rhombohedral GaAl4Sb5 (space group #160), (11-20) facet, 4.4 Å thick; DFT-PBEsol; ionization energy 5.09 eV
alpha-PbO2-type germanium dioxide (space group #60), (100) facet, 6.5 Å thick; DFT (LDA); ionization energy 8.69 eV
rhombohedral MgInAlO4 (space group #160), (11-20) facet, 8.2 Å thick; DFT-PBEsol; ionization energy 5.77 eV
rhombohedral chromium tribromide (CrBr3) (space group #148), two-dimensional (2D) nanosheet, 2-layer slab; DFT-HSE06; ionization energy 7.43 eV
orthorhombic GaAl4As5 (space group #44), (100) facet, 4.0 Å thick; DFT-r2SCAN; ionization energy 5.82 eV
tetragonal lithium hydroxide (LiOH) (space group #129), two-dimensional (2D) nanosheet, 4-layer slab; r²SCAN+D4; ionization energy 5.20 eV
orthorhombic Ga4AlAs5 (space group #44), (100) facet, 8.1 Å thick; HSE06@PBE; ionization energy 5.42 eV
β-PbO (space group Pbcm), sheet, 2 layers; r²SCAN+rVV10; ionization energy 5.02 eV